decomposition of adsorbed CH3C to adsorbed CH3 and adsorbed atomic carbon on the Rh(100) surface
functional: rev-vdW-DF2
length of the breaking C-C bond at the TS: 2.00 Å
ν_imag of the transition state (magnitude, slab frozen): 401 cm-1
q_ads(TS), net Bader charge: -0.42 e
E_ZPE(TS) − E_ZPE(IS): -0.07 eV